Computed values

Q: What does r²SCAN give for nitrogen on the sulfur site in 2H-tungsten disulphide (2H polytype, at the measured lattice, charge 0, C3v symmetry, local vibrational mode: the 2nd highest of 3, 2-fold degenerate)?
A: The KE(defect N)/KE(mode) is 0.96.

Task: estimate the RPBE + harmonic transition-state theory on rescaled r2SCAN geometries and vibrations result for diffusion of interstitial boron in MoN (molybdenum mononitride) (space group No. 62) (in its stable configuration B displaces N and occupies its site, along [001], where diffusion is fastest, B2H6 and H2 partial pressures of 1 bar each, dilute limit assumed, compound formation neglected) (remark: not checked against measurements; the defect's cell may have distorted, which slightly raises its energy).
Answer: common logarithm of the permeability coefficient in atoms per metre per second at 100 °C -31.7, common logarithm of the permeability coefficient in atoms per metre per second at 400 °C -5.1 and common logarithm of the permeability coefficient in atoms per metre per second at 800 °C 7.3